{"compound": "NbAlSrO₅", "space_group": "C2/c, monoclinic", "method": "ωB97X", "calculated VBM–CBM gap [eV]": 9.93}
{"compound": "BiAt", "space_group": "C2/m", "system": "Pb substituting for Bi (5-fold site), 1 in 12", "method": "DFT (LDA)", "remark": "doubtful", "net magnetic moment of the simulation cell (spin only) [Bohr magnetons]": 0.497, "maximum atom-resolved spin moment [Bohr magnetons]": 0.094}
{"compound": "AlNiRuMg", "space_group": "F4̄3m, cubic", "system": "neutral Al on the Ni site, 32 atoms per supercell", "method": "mBEEF", "density of states within about 0.4 eV of the Fermi energy [states/eV per atom]": 0.312}
{"compound": "ordered Cd₀.₇₅Hg₀.₂₅O", "space_group": "Pmn2₁, orthorhombic", "system": "(110) facet, 9.6 Å thick film", "method": "DFT-PBEsol", "surface energy σ [J m-2]": 0.68}